DFT results

r2SCAN+rVV10 gives a Co atom (bonded to 5 C, and to 2 Al and 2 Ru of the surface) of intact adsorbed CoCp2 on pristine RuAl(110) (adsorbed at a surface density of 1.00 × 10¹⁴ per cm²) (remark: partly dissociated, with a bond stretched by over 18%; may be in another magnetic state; at best metastable, as a reacted form is lower) a shortest Co–C bond length of 1.97 Å, a maximum Co–C bond length of 2.21 Å, a minimum Co–Al bond distance to the substrate of 2.42 Å, a max. Co-Al bond length (adsorbate-substrate) of 2.49 Å, a minimum Co–Ru bond distance to the substrate of 2.66 Å and a max. Co-Ru bond length (adsorbate-substrate) of 2.68 Å.

PBEsol on HSE06 geometries gives an O vacancy with added S (charge +2; 1.4 Å into the amorphous InGa3Zn2O8 from the interface; nearest its centre are S at 0.0 Å, O at 1.7 Å and Al at 2.3 Å) in a stack of a-Al2O3/a-InGa3Zn2O8 stack (remark: atoms' shifts narrowly missed their lab check; one small model of the interface; includes a wider rearrangement of the stack; an unsure alignment; atoms move off their sites) a change in initial-state Zn 2p binding energy caused by the defect at one atom 3.3 Å from its centre of 0.38 eV, an initial-state ΔBE(O 1s) due to the defect (single atom, lower ΔBE of 2 site types 3.4 Å from defect center) of 0.16 eV, a defect-induced initial-state O 1s binding-energy shift for one atom 3.4 Å from the defect center (higher-valued of 2 site types at that distance) of 0.45 eV and a change in initial-state O 1s binding energy caused by the defect at one atom 3.5 Å from its centre of 0.32 eV.

r2SCAN predicts that magnesium diffusion via vacancies in MoC (molybdenum carbide) [P-6m2] (on the Mo sublattice, in a pair with one Mo vacancy) has a magnesium Bader net charge in the minimum-energy state of 1.66 e, a Mg magnetic moment in the lowest-energy configuration of 0 μB, a ground-state relaxation volume of 1.7 Å³, a shortest Mg-C distance in the lowest-energy state of 2.33 Å and a shortest Mg-Mo distance in the lowest-energy state of 2.92 Å.

r2SCAN predicts that an O vacancy with added 2 F near the interface of amorphous HfO2 on amorphous SiO2 (0.8 Å into the amorphous SiO2 from interface 1) (remark: one site in one model; not checked against measurements) has a passivation energy with respect to molecular F2 for EF at midgap of amorphous HfO2 (exothermic < 0) of -7.78 eV and a ΔE_rxn for passivation from 2 HF releasing H2 (exothermic negative), at mid-gap EF of amorphous HfO2 of -2.14 eV.

HSE06 predicts that interstitial H near the interface of SiO2 on 4H-SiC(1-100) (5.6 Å into the amorphous SiO2 from interface 2, bonded to 1 O at charge +1, bonded to 1 O at charge -1) (remark: one site in one model; the H stays a proton, with its electrons on the stack's own atoms) has an integrated spin density in charge state 0 of 1 μB, a shortest bond distance from the H atom, to a neighbouring O, charge state 0 of 0.959 Å, a Q(H) from IAO analysis, charge state 0 of 0.41 e and a highest Hirshfeld atomic spin density, on Si, q = 0 of 0.61 μB.

r2SCAN predicts that a Zn atom (bonded to 4 O; 3.90 Å from the defect) at an O vacancy holding one H (charge +1; as H on metal; the missing O was bonded to 1 Ga and 3 Zn; nearest metals Zn at 1.9 Å, Ga at 2.0 Å, Zn at 2.0 Å, Zn at 2.4 Å and Zn at 3.1 Å) in amorphous gallium-zinc oxide (1:5 Ga:Zn) (remark: not checked against measurements; a learned potential made the glass; without the cell's charged background, about 0.2 eV higher per unit of positive charge; with the core hole its sign may differ) has an initial-state Zn 1s binding energy relative to the average for zinc in the defect-free film of -0.12 eV and an initial-state zinc 1s core-electron binding energy minus that of the same atom without the defect of -0.32 eV.

optB86b-vdW gives the SnSSe-on-ZrSe2 bilayer, with the SnSSe layer ordered S-Sn-Se upward, going from AbC AbC to AbC BcA stacking by sliding (sites labeled bottom to top, uppercase for anions and lowercase for cations, strained to the same lattice parameter) (remark: not checked against measurements; rough, as the gap is nearly or fully closed; sensitive to the choice of valence shells) an interlayer binding energy, AbC AbC stacking of 22.13 meV/Å^2, a ΔE_slide out of AbC AbC stacking of 33.58 meV per unit cell, a ΔEb/A for sliding out of AbC AbC stacking of 2.747 meV/Å^2, a sliding barrier relative to AbC BcA stacking of 6.51 meV per unit cell and a peak interlayer shear stress (AbC AbC start) of 525 MPa.

RPBE//rev-vdW-DF2 gives Si2H6 adsorbed on an IrSi(011) slab (axes b < a < c), Si-terminated and precovered with 7.6 Si per nm² (in-plane cell area 1.57 nm²) (remark: the same calculation in rev-vdW-DF2 missed its lab check on clean surfaces; an adsorbed state may be short-lived; it may split as it lands; it binds differently on the clean surface) a ΔE_ads relative to the clean surface (positive = weaker adsorption) of -0.06 eV.

r2SCAN gives a calcium dopant on a gallium site neighboring an oxygen vacancy defect (Ca_Ga–Vac_O) in monoclinic Ga2O3 (O site with 3 Ga neighbours at a mean 1.91 Å and Ga site with 6 O neighbours at a mean 2.00 Å, magnetic moment 1 μ_B at q = +2 and 0 μ_B at q = +1, metastable configuration at q = +2) (remark: one charge would lose its carrier to a band; from an extrapolated curve; such values missed their lab check) an energy released on relaxing charge state +2 from the equilibrium geometry of charge state +1 to its own of 0.36 eV and a Huang-Rhys parameter for charge state +2, from the relaxed geometry of charge state +1 of 6.2.

HSE06 predicts that Ge on Si's site next to Hf on Si's site in α-quartz SiO2 [P3221] (charge -1, spin 1/2, about C1 symmetry, nucleus: O with 1 Si at 1.61 Å, 1 Ge at 1.96 Å and 1 Hf at 2.55 Å, 1.96 Å from the atom with the most spin) (remark: a lower, rearranged state exists) has an oxygen-17 hyperfine interaction tensor eigenvalue closest to zero of -107 MHz, an intermediate-magnitude principal value of the ¹⁷O hyperfine tensor of -108 MHz, an oxygen-17 hyperfine interaction tensor eigenvalue farthest from zero of -180 MHz and a core correction A1c to the ¹⁷O Fermi-contact hyperfine coupling of 18.5 MHz.

optB86b-vdW on r2SCAN geometries predicts that yttrium diffusion via vacancies in TiN (titanium nitride) [Fm-3m] (on the Ti sublattice, in a pair with one Ti vacancy) (remark: the same calculation in r2SCAN missed its lab check) has an activation energy of diffusion at a fixed vacancy concentration of 3.57 eV.

PBEsol (partly with r2SCAN force constants) + T-matrix and Boltzmann transport gives a platinum dopant on a zinc site (Pt_Zn) in ZnO (zinc oxide) (neutral defect with 2 unpaired electrons, Pt moved off its site, 1 × 10²⁰ defects per cm³) (remark: the same calculation in r2SCAN missed its lab check; leaves out scattering by the defect's spin or reorientation; the longest shear waves are probably too slow; sensitive to a small gap between the defect's levels) an average defect scattering rate of 0.5 THz phonons from the force-constant difference alone of 0.33 ns⁻¹ and an average defect scattering rate of 1 THz phonons from the force-constant difference alone of 11 ns⁻¹.

r2SCAN molecular dynamics predicts that the recoil ejection of HfCl3 from the surface of HCl-modified a-HfO2 (5.0 HCl per nm² added to the bare surface) (collective kick of the HfCl3 unit (shared ligands in) along the surface normal, outward, 3 Hf–O and 2 Cl–Hf bonds to the surface, Hf at −2.27 Å relative to the highest atom, 1.19 nm² cell, 0 K) (remark: not checked against measurements; may be off, as the trajectory didn't conserve energy well; a learned potential made the glass) has an est. post-escape outward K.E. of HfCl3(OH) (recoil energy 11.77 eV) of 1.07 eV.

r2SCAN + T-matrix and Boltzmann transport predicts that a rhenium dopant on a carbon site (Re_C) in 4H-SiC (4H phase, quasicubic C site, +1 charge state, spin moment 2 μB, Re displaced from the lattice site, without scattering by free carriers, defect density 1e20 cm⁻³) (remark: this method missed its lab check on dopants that give free carriers; the defect's scattering is probably a little low; leaves out scattering by the defect's spin or reorientation) has an average defect scattering rate of 2 THz phonons from the force-constant difference alone of 0.19 ns⁻¹, an average defect scattering rate of 3 THz phonons from the force-constant difference alone of 1.0 ns⁻¹, an average defect scattering rate of 4 THz phonons from the force-constant difference alone of 3.7 ns⁻¹, an average defect scattering rate of 6 THz phonons from the force-constant difference alone of 48 ns⁻¹, an average defect scattering rate of 8 THz phonons from the force-constant difference alone of 190 ns⁻¹ and an average defect scattering rate of 12 THz phonons from the force-constant difference alone of 150 ns⁻¹.

r2SCAN gives an O atom (bonded to 3 In; 2.99 Å from the defect) at an O vacancy (charge 0; the missing O was bonded to 4 In; nearest metals In at 1.9 Å, In at 2.3 Å, In at 2.5 Å, In at 2.7 Å and Zn at 3.1 Å) in amorphous indium-zinc oxide (5:1 In:Zn) (remark: such values missed their lab check; a learned potential made the glass; it may ionize in a larger cell) a ¹⁷O quadrupolar coupling constant C_Q of 3.21 MHz and an electric field gradient asymmetry parameter of 0.37.

PBEsol ΔSCF on HSE06 geometries predicts that an O atom (bonded to 4 Zr at 2.04 to 2.30 Å; 2.4 Å from the defect's centre; 6.0 Å into the amorphous ZrO2 from the other interface) at an O vacancy (charge +1; spin moment 1 μB; 5.7 Å into the amorphous ZrO2 from the interface) in a stack of a-ZrO2/a-Al2O3 stack (remark: atoms' shifts narrowly missed their lab check; one small model of the interface) has an initial-state O 1s CLS vs. the mean line of the defect-free a-ZrO2 interior of 0.81 eV and a screening contribution to the O 1s binding-energy shift with respect to the average inside the a-ZrO2 without the defect of 0.06 eV.

r2SCAN + T-matrix predicts that substitutional scandium (Sc_Si) in Si (charge state -1) (remark: not checked against measurements; its structure depends on the supercell's size) has a lowest resonance frequency of phonon scattering from scattering phase shifts, sharp and broad resonances alike of 2.3 THz.

PBEsol predicts that the band of the symmetric stretch of H bonded to Mo and Si (mixed with the antisymmetric stretch of H bonded to Mo and Si; 2 modes per cell) at the reacting site before the step SiH2Cl* → SiH2* + Cl* (earlier: SiH2Cl2 dissociates at its bond to Cl) on clean (110) surface of molybdenum (in-plane cell area of 1.1 nm²) (remark: such values missed their lab check in r2SCAN+rVV10) has an ω_harm (intensity-weighted mean) of 1538 cm^-1.

DD-PBE0 on HSE06 geometries predicts that a silicon dopant on a boron site neighboring a silicon dopant on a boron site (Si_B–Si_B) in BN [F-43m] (charge +1, spin 1/2, about C2v symmetry, nucleus: Si with 4 N at 1.70 to 1.73 Å, part of the defect and with the most spin, mean of 2 alike) has a spin-up minus spin-down electron count in the atom's Voronoi cell of 0.214 electrons.

HSE06 gives interstitial O near SiO2 on Si-strained Si0.5Ge0.5(001) (3.7 Å from interface 2 on the a-SiO2 side, q = 0: 1 O + 1 Si neighbours, q = -2: 2 Si neighbours) (remark: one site in one model) an integrated spin density in charge state 0 of 0.00 μB, a d(O–O), shortest bond of the O atom, q = 0 of 1.451 Å and a Q(O) from IAO analysis, charge state 0 of -0.50 e.

r2SCAN+rVV10 on r2SCAN geometries predicts that interstitially incorporated Al in amorphous HfAl2O5 (EF = (E_VBM + E_CBM)/2) (remark: not checked against measurements; a learned potential made the glass) has an energetically favoured charge state of 3 e.

r2SCAN on r2SCAN+rVV10 geometries predicts that an Al atom (in C6H14AlO2; bonded to 2 O, and to 3 O of the surface) of the adsorbed product of the step O-H* + Al(OiPr)3 → O-Al(OiPr)2* + iPrOH on hydroxylated α-Al2O3(0001), with 15.3 bridging OH per nm² (coverage 0.73 per nm²) (remark: the product may have lower forms) has an atoms-in-molecules (AIM) charge on Al in the ground state of 2.50 e, an atoms-in-molecules (AIM) charge on Al with the core vacancy present and its charge counted of 2.94 e and an increase in the adsorbate's Bader electron population with the core hole (an overestimate of the charge transfer) of 0.31.

r2SCAN predicts that a pair of nitrogen and oxygen interstitials in Ru [P6_3/mmc] (supercell: 96 sites, separation: 2.48 Å, shared host neighbors: 2, Ru neighbors: 6 for N, 4 for O) has an excess relaxation volume of the pair over the two separated defects combined of -0.3 Å³, a maximum host-atom displacement of 0.39 Å, a Bader charge on N of -1.08 e, a closest N-Ru contact of 1.97 Å, a Bader charge on O of -0.96 e and a closest O-Ru contact of 1.87 Å.

r2SCAN+rVV10 gives a single NO molecule on freestanding graphene with a pore formed by removing one six-carbon ring and substituting N for the 6 edge atoms (at the physisorption minimum) a maximum displacement d_max of any atom in the sheet of 0.04 Å.

transition-state theory on ωB97M-V//r2SCAN+rVV10 predicts that the reaction O-InCl2* + H2O → O-InCl(OH)* + HCl (co-reactant's ligand exchange; following O-H* + InCl3 → O-InCl2* + HCl; the grafted In is bonded to one O and one OH of the surface) on hydroxylated rutile SnO2(110), with 4.7 terminal OH and 4.7 bridging OH per nm² (1.29 nm² cell) (remark: r2SCAN+rVV10 missed its lab check on barriers; sensitive to the slab's thickness; the products lie above the transition state) has a log10[k(400 °C)/s⁻¹], starting from the adsorbed state of 4.6.

r2SCAN predicts that an O atom (bonded to 1 Ga and 3 Zn; 3.82 Å from the defect) at an O vacancy (charge 0; the missing O was bonded to 1 Ga and 2 Zn; nearest metals Ga at 1.5 Å, Zn at 1.6 Å, Zn at 2.5 Å, Ga at 3.2 Å and Ga at 3.5 Å) in amorphous gallium-zinc oxide (5:1 Ga:Zn) (remark: such values missed their lab check; a learned potential made the glass) has a ¹⁷O quadrupolar coupling constant C_Q of 2.58 MHz and an electric field gradient asymmetry parameter of 0.74.

RPBE predicts that in-plane O diffusion at the Rh(111)/TiN(111) coincidence interface (N-terminated TiN) (16:13 heterointerface supercell, azimuthal angle 13.9°, misfit strain of -0.4% and -0.4% accommodated in TiN) (remark: the same calculation in r2SCAN missed its lab check; an idealized interface; metastable, as the host can rebuild around the defect) has a sum of migration energy along [-101] and any defect formation energy of 1.86 eV, a sum of migration energy along [1-21] and any defect formation energy of 1.86 eV, an activation energy difference relative to bulk diffusion, along the easiest direction of 0.53 eV and a lowest grain-boundary diffusion activation energy relative to bulk, including the segregation energy of -0.78 eV.

r2SCAN with semicore states gives an O atom (bonded to 2 Ga and 1 Zn at 1.83 to 1.92 Å) in amorphous gallium-zinc oxide (1:1 Ga:Zn) (melt-quench model no. 7, without defects) (remark: such values missed their lab check; a learned potential made the glass; the sign means little, as η is near 1) a ¹⁷O quadrupolar coupling constant C_Q of 4.22 MHz.

r2SCAN+rVV10//rev-vdW-DF2 predicts that the reaction 4 Co(s) + Si2H6(g) → 2 Co2Si(s) + 3 H2(g) (remark: not checked against measurements) has a reaction energy (electronic) of -2.59 eV, a ΔrG at 200 °C, pi = 1 bar for every gas of -3.53 eV, a ΔrG at 300 °C, pi = 1 bar for every gas of -3.71 eV and a ΔrG at 400 °C, pi = 1 bar for every gas of -3.88 eV.

DD-r2SCAN + one-dimensional multiphonon theory with HSE06 coupling gives B on Si's site next to C on Si's site in β-Si3N4 [P63/m] (net spin 2 μB at charge +1 and 1 μB at charge 0, in a metastable form at charge +1) (remark: from an extrapolated curve; such values missed their lab check badly, and real capture can be far faster) a σp(T = 300 K) for direct multiphonon capture of a hole at a defect of charge 0 of 1.9e-14 cm².

r2SCAN + spin-orbit coupling predicts that Ti2Ni-type Mg2Pd (at the r2SCAN equilibrium geometry) has a resistivity–mean free path product, constant-λ approximation of 16.8 ×10⁻¹⁶ Ω m².

r2SCAN predicts that an O atom (bonded to 2 In and 1 Ga; 3.13 Å from the defect) at an O vacancy with one H 2.3 Å away (charge -1; as H on metal; the missing O was bonded to 1 In, 2 Ga and 1 Zn; the metals nearest to the vacant site are Ga at 1.6 Å, In at 1.7 Å, Ga at 2.5 Å, Zn at 2.6 Å and In at 3.7 Å) in a-In–Ga–Zn–O with cation ratio In:Ga:Zn = 1:2:1 (remark: such values missed their lab check; a learned potential made the glass; metals trap two of the electrons, and in HSE06 such forms are almost never as stable as charge +1) has a ¹⁷O quadrupolar coupling constant C_Q of 3.93 MHz and an electric field gradient asymmetry parameter of 0.48.